Computed values

At the DFT (LDA) level, Al4In2Ga2Te3Se5 in Pm (remark: doubtful: it includes the strain energy of another functional's geometry) shows an energy of mixing ΔE_mix (reference states: In6Ga2Te3Se5 and Al6Ga2Te3Se5, both in space group Pm) of -9.411 meV/atom.